Simulation summary

According to rev-vdW-DF2, Sn3Cd3Se2Te4 (space group Cm) has a density of electronic states g(E) within roughly 0.4 eV on either side of the Fermi level of 0.219 states/eV per atom.
At the r²SCAN level, Y3Li4Ge4 (space group Immm) (constrained to the Y3Cu4Ge4 lattice) shows a density of electronic states g(E) within roughly 0.4 eV on either side of the Fermi level of 0.213 states/eV per atom.
According to LDA (VWN), IrMn (space group P4/mmm) (biaxial ε∥ = +1.5%, (001) plane) has a density of electronic states g(E) within roughly 0.4 eV on either side of the Fermi level of 1.013 states/eV per atom and a largest local spin magnetic moment μ_spin of 1.943 Bohr magnetons.
At the optB88-vdW level, alpha-NaHg (pressurized to 2 GPa) shows a density of electronic states g(E) within roughly 0.4 eV on either side of the Fermi level of 0.379 states/eV per atom.